At the r2SCAN level, Ge3 O10 Ti2 in #1 shows a formation energy of -2.4 eV/atom. At the r2SCAN level, Cd1 K2 N12 in #81 shows a formation energy of 0.1 eV/atom.